phosphosilicate glass (PSG) with P:Si = 1:8 (Si32P4O74 model), one Kr atom / rev-vdW-DF2 on r2SCAN+rVV10 geometries (remark: not checked against measurements; the glass is a bond-switching model; in some cells the gas only turns or shifts at the saddle, or counted from a lower form of the glass) / 5-cell median of the bottleneck energy on the easiest permeation path through the glass, relative to the permeant in vacuum: 1.58 eV / activation energy for diffusion, from the most stable site to the top of the easiest path through the glass (median of 5 cells): 1.82 eV
amorphous Al3O3N network, one H2 molecule, bottleneck of one cell, ring = 4 Al + 4 O, d(bottleneck center–nearest atom) = 1.89 Å in the unperturbed host, guest–host d_min = 1.96 Å for H···O / rev-vdW-DF2 on r2SCAN+rVV10 geometries (remark: not checked against measurements; a learned potential made the glass; bonds of the glass change; for the intact gas, which may also react with the glass) / activation energy of permeability (peak of the lowest-barrier path across the glass, gas-phase reference): 2.51 eV / activation energy for diffusion, from the most stable site to the top of the easiest path through the glass: 2.10 eV
amorphous SiO2 network, one Ar atom, bottleneck of one cell, ring = 9 Si + 9 O, d(bottleneck center–nearest atom) = 2.18 Å in the unperturbed host, guest–host d_min = 2.61 Å for Ar···O / r2SCAN+rVV10 (remark: not checked against measurements; a learned potential made the glass) / activation energy of permeability (peak of the lowest-barrier path across the glass, gas-phase reference): 1.16 eV / activation energy for diffusion, from the most stable site to the top of the easiest path through the glass: 1.44 eV / change in the permeation barrier due to zero-point motion: 0.02 eV
porous organosilicate glass (SiCOH) with two methyl groups to three Si (modelled as Si27C18O45H54), one triplet O2 molecule / r2SCAN+rVV10 (remark: not checked against measurements; the glass is a bond-switching model; the search can miss sites where the gas takes an electron or reacts; in some cells the top is approximate, as no saddle converged, or a lower path may be missing) / 5-cell median of the bottleneck energy on the easiest permeation path through the glass, relative to the permeant in vacuum: -0.12 eV / permeation barrier including zero-point energy, from the gas phase to the top of the easiest path through the glass (median over 5 cells): -0.12 eV / activation energy for diffusion, from the most stable site to the top of the easiest path through the glass (median of 5 cells): 0.08 eV / diffusion activation barrier E_D with zero-point vibrational energy (deepest well to the highest point on the easiest path through the amorphous matrix, median for 5 cells): 0.07 eV
fluorosilicate glass (SiOF) with 7% F (modelled as Si36F8O68), one Ar atom, at one cell's bottleneck, in a ring of 8 Si and 8 O atoms, centred 1.76 Å from the nearest atom of the undisturbed glass, closest contact Ar to F 2.62 Å / PBE0-D3(BJ) on r2SCAN+rVV10 geometries (remark: not checked against measurements; the glass is a bond-switching model) / activation energy of permeability (peak of the lowest-barrier path across the glass, gas-phase reference): 1.07 eV / activation energy for diffusion, from the most stable site to the top of the easiest path through the glass: 1.28 eV
amorphous TiO2, one Ne atom, at one cell's bottleneck, in a ring of 5 Ti and 5 O atoms, centred 1.34 Å from the nearest atom of the undisturbed glass, closest contact Ne to O 2.27 Å / r2SCAN on r2SCAN+rVV10 geometries (remark: not checked against measurements; a learned potential made the glass; bonds of the glass change; the top is approximate, as no saddle converged) / activation energy of permeability (peak of the lowest-barrier path across the glass, gas-phase reference): 2.09 eV / activation energy for diffusion, from the most stable site to the top of the easiest path through the glass: 1.78 eV
hydrogenated amorphous carbon with 36 atomic percent hydrogen (simulated as C96H54), one Ar atom, at one supercell's bottleneck, with a closest Ar–H contact of 1.93 Å and its centre 1.46 Å from the nearest atom of the empty host / PBE0-D3(BJ) on r2SCAN+rVV10 geometries (remark: not checked against measurements; the glass is a bond-switching model) / activation energy of permeability (peak of the lowest-barrier path across the glass, gas-phase reference): 2.96 eV / activation energy for diffusion, from the most stable site to the top of the easiest path through the glass: 3.19 eV
amorphous SiO2 with one OH group to six Si (modelled as Si36O75H6), one Ar atom, at one cell's bottleneck, in a ring of 10 Si and 10 O atoms, centred 0.64 Å from the nearest atom of the undisturbed glass, closest contact Ar to H 2.32 Å / r2SCAN on r2SCAN+rVV10 geometries (remark: not checked against measurements; the glass is a bond-switching model) / activation energy of permeability (peak of the lowest-barrier path across the glass, gas-phase reference): 2.04 eV / activation energy for diffusion, from the most stable site to the top of the easiest path through the glass: 2.11 eV
amorphous Al2O3 network, one H2 molecule, at the bottleneck found in one amorphous cell, encircled by 4 Al and 4 O atoms, centered 1.73 Å from the closest unperturbed network atom, H and Al making the closest contact at 1.83 Å / r2SCAN on r2SCAN+rVV10 geometries (remark: not checked against measurements; a learned potential made the glass) / activation energy of permeability (peak of the lowest-barrier path across the glass, gas-phase reference): 2.38 eV / activation energy for diffusion, from the most stable site to the top of the easiest path through the glass: 2.18 eV
amorphous Si40C44H60 (SiC:H, [H] = 42 at.%), one NO molecule, at one supercell's bottleneck, with a closest N–H contact of 1.92 Å and its centre 1.61 Å from the nearest atom of the empty host / PBE0-D3(BJ) on r2SCAN+rVV10 geometries (remark: not checked against measurements; the glass is a bond-switching model; the search can miss sites where the gas takes an electron or reacts; for the intact gas, which may also react with the glass) / activation energy of permeability (peak of the lowest-barrier path across the glass, gas-phase reference): 0.82 eV / activation energy for diffusion, from the most stable site to the top of the easiest path through the glass: 0.92 eV
amorphous AlN, one Ar atom, at one cell's bottleneck, in a ring of 5 Al and 5 N atoms, centred 1.68 Å from the nearest atom of the undisturbed glass, closest contact Ar to N 2.36 Å / rev-vdW-DF2 on r2SCAN+rVV10 geometries (remark: not checked against measurements; a learned potential made the glass; bonds of the glass change; a lower path may be missing) / activation energy of permeability (peak of the lowest-barrier path across the glass, gas-phase reference): 7.36 eV / activation energy for diffusion, from the most stable site to the top of the easiest path through the glass: 4.03 eV
amorphous ZrSiO4 network, one He atom, at one supercell's bottleneck, ringed by 5 Zr, 4 Si and 9 O atoms and centred 2.05 Å from the nearest atom of the empty host, with a closest He–O contact of 2.22 Å / r2SCAN+rVV10 (remark: this method missed its lab check on average over such films; a learned potential made the glass) / activation energy of permeability (peak of the lowest-barrier path across the glass, gas-phase reference): 0.47 eV / activation energy for diffusion, from the most stable site to the top of the easiest path through the glass: 0.45 eV / change in the permeation barrier due to zero-point motion: 0.06 eV
amorphous MgSiO3 network, one H2 molecule, at one supercell's bottleneck, ringed by 3 Mg, 3 Si and 6 O atoms and centred 1.1 Å from the nearest atom of the empty host, with a closest H–O contact of 1.69 Å / PBE0-D3(BJ) on r2SCAN+rVV10 geometries (remark: not checked against measurements; a learned potential made the glass; bonds of the glass change) / activation energy of permeability (peak of the lowest-barrier path across the glass, gas-phase reference): 1.21 eV / activation energy for diffusion, from the most stable site to the top of the easiest path through the glass: 1.22 eV
amorphous Si44O66 (SiOₓ, x = 1.5), one H2O molecule, bottleneck of one cell, ring = 6 Si + 6 O, d(bottleneck center–nearest atom) = 2.13 Å in the unperturbed host, guest–host d_min = 1.79 Å for H···O / PBE0-D3(BJ) on r2SCAN+rVV10 geometries (remark: not checked against measurements; the glass is a bond-switching model) / activation energy of permeability (peak of the lowest-barrier path across the glass, gas-phase reference): 0.76 eV / activation energy for diffusion, from the most stable site to the top of the easiest path through the glass: 1.33 eV
amorphous SiN:H containing 20 at.% hydrogen (modeled as Si44N62H26), one Xe atom, at the diffusion-path bottleneck for a single cell, surrounding ring of 7 Si and 7 N, nearest atom of the undisturbed glass 1.38 Å from the centre, closest gas–glass pair Xe–H at 2.28 Å / PBE0-D3(BJ) on r2SCAN+rVV10 geometries (remark: not checked against measurements; the glass is a bond-switching model; bonds of the glass change) / activation energy of permeability (peak of the lowest-barrier path across the glass, gas-phase reference): 5.83 eV
amorphous H12Si108 (a-Si:H, 10 at.% H), one CH4 molecule, at the diffusion bottleneck of one model cell, within a ring of 9 silicon atoms, centred 1.64 Å from the nearest atom of the undistorted glass, with a closest contact of 1.96 Å between H and H / r2SCAN on r2SCAN+rVV10 geometries (remark: not checked against measurements; a learned potential made the glass; bonds of the glass change; a lower path may be missing) / activation energy of permeability (peak of the lowest-barrier path across the glass, gas-phase reference): 6.22 eV / activation energy for diffusion, from the most stable site to the top of the easiest path through the glass: 5.89 eV
amorphous InGaZnO4, one He atom, at one cell's bottleneck, in a ring of 3 Ga, 2 In, 1 Zn and 6 O atoms, centred 1.22 Å from the nearest atom of the undisturbed glass, closest contact He to O 2.02 Å / rev-vdW-DF2 on r2SCAN+rVV10 geometries (remark: not checked against measurements; a learned potential made the glass; bonds of the glass change) / activation energy of permeability (peak of the lowest-barrier path across the glass, gas-phase reference): 1.75 eV / activation energy for diffusion, from the most stable site to the top of the easiest path through the glass: 1.62 eV
amorphous SiBCN with 8% H (modelled as Si28B24N54C8H10), one HF molecule, at one cell's bottleneck, in a ring of 5 Si, 4 B, 1 C and 8 N atoms, centred 1.73 Å from the nearest atom of the undisturbed glass, closest contact F to H 1.79 Å / r2SCAN+rVV10 (remark: not checked against measurements; the glass is a bond-switching model; for the intact gas, which may also react with the glass) / activation energy of permeability (peak of the lowest-barrier path across the glass, gas-phase reference): -0.20 eV / activation energy for diffusion, from the most stable site to the top of the easiest path through the glass: 0.71 eV / change in the permeation barrier due to zero-point motion: 0.05 eV
amorphous GeS2 network, one Ar atom, bottleneck of one cell, ring = 9 Ge + 9 S, d(bottleneck center–nearest atom) = 2.43 Å in the unperturbed host, guest–host d_min = 3.12 Å for Ar···S / r2SCAN+rVV10 (remark: not checked against measurements; a learned potential made the glass; the top is approximate, as no saddle converged) / activation energy of permeability (peak of the lowest-barrier path across the glass, gas-phase reference): 0.33 eV / activation energy for diffusion, from the most stable site to the top of the easiest path through the glass: 0.58 eV / change in the permeation barrier due to zero-point motion: 0.01 eV
sp²-bonded amorphous BN, one NH3 molecule / PBE0-D3(BJ) on r2SCAN+rVV10 geometries (remark: not checked against measurements; the glass is a bond-switching model; for the intact gas, which may also react with the glass; in some cells a lower path may be missing, or the barrier is only a lower bound for its path, or one of the path's saddles is unconfirmed, so the barrier may be too low) / 5-cell median of the bottleneck energy on the easiest permeation path through the glass, relative to the permeant in vacuum: 2.34 eV
amorphous SiOCN (hydrogen content 11 at.%, cell composition Si40O40N18C10H14), one H2 molecule, at one supercell's bottleneck, ringed by 7 Si, 2 N and 5 O atoms and centred 1.76 Å from the nearest atom of the empty host, with a closest H–O contact of 2.10 Å / rev-vdW-DF2 on r2SCAN+rVV10 geometries (remark: not checked against measurements; the glass is a bond-switching model) / activation energy of permeability (peak of the lowest-barrier path across the glass, gas-phase reference): 1.02 eV / activation energy for diffusion, from the most stable site to the top of the easiest path through the glass: 1.18 eV
amorphous Nb2O5 network, one H2 molecule, bottleneck of one cell, ring = 5 Nb + 5 O, d(bottleneck center–nearest atom) = 2.12 Å in the unperturbed host, guest–host d_min = 2.22 Å for H···O / r2SCAN+rVV10 (remark: not checked against measurements; a learned potential made the glass) / activation energy of permeability (peak of the lowest-barrier path across the glass, gas-phase reference): 0.51 eV / activation energy for diffusion, from the most stable site to the top of the easiest path through the glass: 0.68 eV / change in the permeation barrier due to zero-point motion: 0.14 eV
amorphous organosilica (SiCOH) with a quarter of its siloxane linkages replaced by Si-CH2-Si (represented by Si32C16O48H32), one CO molecule, bottleneck in one amorphous cell, ringed by 7 Si, 1 C and 6 O atoms, centred 2.02 Å from the closest atom of the unperturbed matrix, shortest contact d(O–H) = 2.13 Å / rev-vdW-DF2 on r2SCAN+rVV10 geometries (remark: not checked against measurements; the glass is a bond-switching model) / activation energy of permeability (peak of the lowest-barrier path across the glass, gas-phase reference): 1.15 eV / activation energy for diffusion, from the most stable site to the top of the easiest path through the glass: 1.44 eV
amorphous Al2SiO5, one triplet O2 molecule, at one cell's bottleneck, in a ring of 4 Al, 2 Si and 6 O atoms, centred 1.46 Å from the nearest atom of the undisturbed glass, closest contact O to O 2.38 Å / PBE0-D3(BJ) on r2SCAN+rVV10 geometries (remark: not checked against measurements; a learned potential made the glass; the search can miss sites where the gas takes an electron or reacts) / activation energy of permeability (peak of the lowest-barrier path across the glass, gas-phase reference): 2.74 eV / activation energy for diffusion, from the most stable site to the top of the easiest path through the glass: 2.65 eV
amorphous silicon oxycarbide with 9% C and no H (modelled as Si42C10O64), one H2 molecule / PBE0-D3(BJ) on r2SCAN+rVV10 geometries (remark: not checked against measurements; the glass is a bond-switching model) / 5-cell median of the bottleneck energy on the easiest permeation path through the glass, relative to the permeant in vacuum: 0.09 eV / activation energy for diffusion, from the most stable site to the top of the easiest path through the glass (median of 5 cells): 0.24 eV
low-k organosilicate glass (SiCOH) with a 1:1 CH3:Si ratio (Si22C22O33H66 supercell), one HF molecule, at one supercell's bottleneck, with a closest H–H contact of 1.98 Å and its centre 1.59 Å from the nearest atom of the empty host / r2SCAN+rVV10 (remark: not checked against measurements; the glass is a bond-switching model) / activation energy of permeability (peak of the lowest-barrier path across the glass, gas-phase reference): -0.04 eV / activation energy for diffusion, from the most stable site to the top of the easiest path through the glass: 0.49 eV / change in the permeation barrier due to zero-point motion: 0.03 eV
hydrogenated amorphous silicon carbonitride (SiCN:H) with 39% H (modelled as Si36N22C28H54), one Ar atom, at one cell's bottleneck, in a ring of 13 Si, 10 C and 3 N atoms, centred 1.73 Å from the nearest atom of the undisturbed glass, closest contact Ar to H 2.40 Å / rev-vdW-DF2 on r2SCAN+rVV10 geometries (remark: not checked against measurements; the glass is a bond-switching model; the top is approximate, as no saddle converged) / activation energy of permeability (peak of the lowest-barrier path across the glass, gas-phase reference): 0.73 eV / activation energy for diffusion, from the most stable site to the top of the easiest path through the glass: 0.94 eV
borophosphosilicate glass with three B and two P to 14 Si (modelled as Si28B6P4O75), one CO2 molecule, at one cell's bottleneck, in a ring of 8 Si, 1 B, 2 P and 11 O atoms, centred 1.85 Å from the nearest atom of the undisturbed glass, closest contact C to O 2.52 Å / r2SCAN+rVV10 (remark: not checked against measurements; the glass is a bond-switching model) / activation energy of permeability (peak of the lowest-barrier path across the glass, gas-phase reference): 0.31 eV / activation energy for diffusion, from the most stable site to the top of the easiest path through the glass: 0.72 eV / change in the permeation barrier due to zero-point motion: 0.04 eV
Si30C10O55H30 model of organosilicate glass (SiCOH) with a methyl-to-silicon ratio of 1:3, one NO molecule / r2SCAN on r2SCAN+rVV10 geometries (remark: not checked against measurements; the glass is a bond-switching model; the search can miss sites where the gas takes an electron or reacts; in some cells the gas only turns or shifts at the saddle, or the top is approximate, as no saddle converged, or the barrier is only a lower bound for its path) / 5-cell median of the bottleneck energy on the easiest permeation path through the glass, relative to the permeant in vacuum: 0.48 eV